Calculated properties

## CrTi5ZrN7 (I4mm)
DFT (r2SCAN) results
net spin moment: 0.17 μ_B/atom

## Fe3Pd2 (R-3m, no. 166)
DFT (PBEsol) results
net spin moment: 1.83 μ_B/atom